{"compound": "Mn2ZnC", "space_group": "P63/mmc, No. 194", "system": "(10-10)-oriented surface", "method": "r²SCAN", "surface energy σ [J/m²]": 1.53}
{"compound": "Ta3Au", "space_group": "P4/nmm, No. 129", "system": "(0 0 1)-oriented surface", "method": "r²SCAN", "surface energy σ [J/m²]": 1.67}
{"compound": "Al4GeP3", "space_group": "P-43m, No. 215", "system": "(1 1 1)-oriented surface", "method": "r²SCAN", "surface energy σ [J/m²]": 0.73}
{"compound": "ZrCo2Si2", "space_group": "P4/nmm, No. 129", "system": "(1 0 3)-oriented surface, no spin", "method": "r²SCAN", "remark": "perhaps lowered by a distortion", "surface energy σ [J/m²]": 2.12}